monoclinic TaNbC2 (C2/m), R-3m ordering by DFT-PBEsol => density of states within about 0.4 eV of the Fermi level 0.329 states/eV per atom, energy relative to the Cm order 0.064 meV/atom
monoclinic BeP2 (P21/c), +1% biaxial strain parallel to (010) by DFT-PBEsol => calculated smallest direct gap 1.034 eV